Calculated properties

r²SCAN run on La2RuCu2 (C2/m) finished: field gradient Vzz (Ru) = -10.6 ×10²¹ V/m², field gradient's asymmetry (Ru) = 0.63, quadrupole coupling size (Ru) = 118 MHz, highest NQR line (Ru) = 33.1 MHz